## ScAl (space group Pm-3m, cubic), self-supporting film (orientation (111), thickness 0.49 nm), atomic layers: 5, termination: Al on both faces
RPBE on rescaled r2SCAN geometries results
remark: partly reconstructed from the ideal cut; functionals differ widely on its moments
max. site magnetic moment: 0.00 Bohr magnetons

## OsAl (space group Pm-3m, cubic), free-standing [100] nanowire (d = 1.47 nm), modeled as a periodic Al19Os19 cell of 38 atoms
PBEsol on rescaled r2SCAN geometries results
remark: functionals differ widely on its moments
max. site magnetic moment: 0.10 Bohr magnetons
minimum local magnetic moment (negative if antiparallel to the largest): 0.00 Bohr magnetons
sum of local magnetic moments per 38-atom cell: 0.45 Bohr magnetons